1. Sn5Ag [Fmmm], neutral antisite silver on the tin sublattice (Ag_Sn) (site 2 of 3), 24-atom cell, Sn-rich: PET-OMAD-S (machine-learned potential) (remark: doubtful: it relaxed to a cell whose proportions differ from the given one's by over 8%) defect formation energy 0.12 eV
2. TaBaSe3 [P6_3/mmc], (10-10) surface, 18.4 Å film: PBEsol mean density of states in a window of roughly ±0.2 eV centred on EF 0.376 states/eV per atom
3. In5AsSb4 [Imm2], (100) surface, 9.1 Å film: HSE06 calculated E_gap 1.33 eV
4. Pt3U [P6_3/mmc]: PBEsol total magnetic moment per atom 0.32 μ_B/atom
5. Ag2BaF8 [I422], neutral oxygen interstitial defect (O_i), 33-atom cell, from the pure elements: SevenNet-0 (machine-learned potential) (remark: doubtful: it relaxed to a cell whose proportions differ from the given one's by over 8%) defect formation energy 1.66 eV
6. thortveitite-type In2Si2O7: HISS calculated largest gap near EF 5.735 eV, calculated ε(lowest unoccupied) − ε(highest occupied) 5.735 eV
7. Nb2Ti2CN3 [P4mm], (110) surface, 8.7 Å film: r²SCAN+rVV10 surface formation energy 1.68 J/m²
8. Ag3PTe4 [Pmn2_1], (100) surface, 17.3 Å film: r2SCAN surface formation energy 0.23 J/m²
9. PbZr2O2 [I4/mmm], neutral lead vacancy (V_Pb), 25-atom cell: r²SCAN+rVV10 mean density of states in a window of roughly ±0.4 eV centred on EF 0.430 states/eV per atom
10. TiGeO4 [I4_1md], neutral titanium vacancy (V_Ti), 48-atom cell: PBEsol (remark: doubtful: the moment doesn't fit the electron count, so bands are partly filled on this k-mesh) calculated largest gap near EF 1.492 eV, calculated ε(lowest unoccupied) − ε(highest occupied) 0.000 eV
11. BiAg6Mg [P-6m2], neutral silver vacancy (V_Ag) (site 1 of 2), 24-atom cell, from the pure elements: r2SCAN defect formation energy 0.41 eV
12. SmOF [R-3m]: r2SCAN total magnetic moment per atom 1.67 μ_B/atom
13. NiWSi [Pnma], (001) surface, 13.9 Å film: r2SCAN avg. NN distance rNN 2.353 angstrom, slab thickness d between the centres of the outermost atoms 12.73 angstrom, closest atom–atom distance 2.237 angstrom
14. Rb4CsF5 [C2/m]: PET-MAD-S 1.6 (machine-learned potential) enthalpy of formation -2.89 eV/atom
15. Zn3Sr [Pmmn]: PBEsol (remark: without LO-TO splitting) highest Γ-point phonon frequency 215 cm^-1
16. AlSe [P63mc], sheet, 1 layer: BLYP+D3(BJ) electron affinity (EA) 3.26 eV
17. BiSc2SbTe6 [Pm], nanosheet, 2 layers: HSE06 (remark: doubtful) ionisation energy 6.09 eV
18. 2H-MoS2 [P63/mmc], Cu substituting for Mo, 25% Cu: DD-PBE0 calculated ε(lowest unoccupied) − ε(highest occupied) 0.000 eV
19. Ca2TeCl2 [P-3m1]: PBEsol enthalpy of formation -2.12 eV/atom
20. Zr3Sn2Se8 [C2/m], (110) surface, 13.3 Å film: PBEsol electron affinity (EA) 4.67 eV
21. TaRhCuGa [F-43m], (110) surface, 10.8 Å film: PBEsol calculated E_gap 0.00 eV
22. Co8RhTa3 [P2/m], titanium atom occupying a tantalum lattice site (Ti_Ta) (next to 10 Co and 2 Rh), 1 in 6: SOGGA (remark: doubtful: it includes the strain energy of another functional's geometry) energy of substitution -0.14 eV
23. CoFeTa4 [I422], neutral antisite tantalum on the iron sublattice (Ta_Fe), 24-atom cell: r2SCAN mean radial shift ⟨Δr⟩ of the defect's first neighbours (negative if inward) 0.105 angstrom, maximum change in position of a host atom 0.132 angstrom
24. AlWTaTi [F-43m], (110) surface, 6.7 Å film: r2SCAN mean density of states in a window of roughly ±0.2 eV centred on EF 0.593 states/eV per atom
25. LiBaBiI3Cl3 [P1]: DD-r²SCANH calculated E_gap 4.06 eV
26. La3Cu [Imm2]: PBEsol lattice parameter a 3.598 angstrom, b lattice parameter 10.88 angstrom, c-axis lattice parameter 5.755 angstrom
27. zinc blende ZnS [F-43m], tellurium atom occupying a zinc lattice site (Te_Zn), 1 in 16: r2SCAN energy of substitution 4.21 eV
28. Mg2Cd2STe3 [Cm], (010) surface, 4.4 Å film: HSE06 avg. NN distance rNN 2.575 angstrom, slab thickness d between the centres of the outermost atoms 3.194 angstrom, closest atom–atom distance 2.360 angstrom
29. GaO, (110) film, about 9 Å thick: HSE03 (remark: doubtful: a missing or small moment may come from starting with too little spin, or none) calculated E_gap 0.00 eV
30. BiCo3La3 [P6_3/m], (0001) surface, 8.5 Å film: HSE06 total magnetic moment per atom 0.28 μ_B/atom
31. 3R-CaGe2 [R-3m], (11-20) surface, 9.9 Å film: PBEsol surface formation energy 1.00 J/m²
32. PdSc3O [Cmcm], sulfur atom occupying an oxygen lattice site (S_O), 1 in 6: r2SCAN lattice parameter a 3.372 angstrom, b lattice parameter 11.54 angstrom, c-axis lattice parameter 8.797 angstrom, ⟨dNN⟩ (dopant site, 6-fold coordination) 2.470 angstrom, atomic volume change ΔΩ/Ω0 3.528 %